DFT results

Ca3C18F2 in P-62m, #189 by r2SCAN+rVV10 => net magnetization 0.00 Bohr magnetons per atom